{"formula": "Zr3OsB4", "sg": "No. 47", "case": "element: B", "xc": "r2SCAN meta-GGA", "average screening-induced shift of the boron 1s level [eV]": -0.15}